Simulation summary

Al4Ni3Ru2W (space group P4mm) was studied in DFT (PBEsol), where its formation energy equals -0.52 eV/atom. Within HSE06+D3(BJ), C16H28CuN2O2 (space group C2/c) (remark: doubtful: it includes the strain energy of another functional's geometry) is found to have a formation energy of -0.20 eV/atom. Within HSE06 hybrid DFT, zirconium ditelluride (space group I-42d) is found to have a calculated smallest direct gap of 1.669 eV. Within DFT-LDA, W3Te4 (space group P6_3/m) is found to have a formation energy of 0.22 eV/atom.